Calculated properties

Q: What does DFT (LDA) give for monoclinic Co3Ni2Si10 [No. 12]?
A: The shortest distance between two atoms is 2.262 Å.

Task: estimate the DFT-PBE result for monoclinic RuNiGe2 [No. 4].
Answer: shortest distance between two atoms 2.432 Å

Task: estimate the DFT-PBEsol result for Co4Pd3 [C2/m].
Answer: shortest distance between two atoms 2.353 Å

Q: What does DFT (r2SCAN) give for monoclinic TiNbGeSi3 [No. 5]?
A: The shortest distance between two atoms is 2.539 Å.

Task: estimate the DFT-PBE result for monoclinic In2GaAl2As5 [No. 8].
Answer: shortest distance between two atoms 2.466 Å

Task: estimate the DFT-PBE result for monoclinic PtPd2Hg [No. 12].
Answer: shortest distance between two atoms 2.806 Å

Q: What does DFT-PBEsol give for beta-magnesium pyrophosphate [No. 12]?
A: The shortest distance between two atoms is 1.531 Å.

Task: estimate the DFT-PBEsol result for PbSn2O3 [P21/m].
Answer: shortest distance between two atoms 2.164 Å

Q: What does DFT-PBEsol give for monoclinic RuCo2 [No. 12]?
A: The shortest distance between two atoms is 2.387 Å.

Q: What does DFT-PBE give for monoclinic Zr2PtNi [No. 11]?
A: The shortest distance between two atoms is 2.683 Å.

Task: estimate the DFT-PBE result for monoclinic YSc2AlN4 [No. 12].
Answer: shortest distance between two atoms 2.185 Å

Q: What does DFT (r2SCAN) give for monoclinic nickel diphosphide?
A: The shortest distance between two atoms is 2.193 Å.

Task: estimate the DFT-PBE result for monoclinic W3Ge2Si4 [No. 12].
Answer: shortest distance between two atoms 2.593 Å

Task: estimate the DFT (LDA) result for alpha-titanium monoxide [No. 12].
Answer: shortest distance between two atoms 1.956 Å

Q: What does DFT-PBEsol give for monoclinic ordered Zr0.5Ti0.5O2 [No. 11]?
A: The shortest distance between two atoms is 1.786 Å.

Q: What does DFT (r2SCAN) give for RuAs4 [P21/c]?
A: The shortest distance between two atoms is 2.409 Å.

Q: What does DFT-PBE give for monoclinic GaAl3PAs3 [No. 8]?
A: The shortest distance between two atoms is 2.393 Å.

Task: estimate the DFT (LDA) result for monoclinic Ge2Sb2Se5 [No. 8].
Answer: shortest distance between two atoms 2.559 Å

Task: estimate the DFT-PBE result for monoclinic Al6As4SbP [No. 8].
Answer: shortest distance between two atoms 2.405 Å

Q: What does DFT-PBE give for monoclinic Sn4Ge3 [No. 12]?
A: The shortest distance between two atoms is 2.862 Å.

Q: What does DFT-PBE give for monoclinic ordered Sc0.8Al0.2N [No. 12]?
A: The shortest distance between two atoms is 2.148 Å.

Task: estimate the DFT (r2SCAN) result for MgCd4STe4 [Cm].
Answer: shortest distance between two atoms 2.560 Å

Q: What does DFT (r2SCAN) give for β-gallium oxide?
A: The shortest distance between two atoms is 1.834 Å.

Q: What does DFT (r2SCAN) give for monoclinic AgCu6 [No. 12]?
A: The shortest distance between two atoms is 2.505 Å.